Computed values

Q: What does r2SCAN give for cadmium germanium nitride (CdGeN2) in I-42d?
A: The average volume per atom is 13.1 Å³ per atom.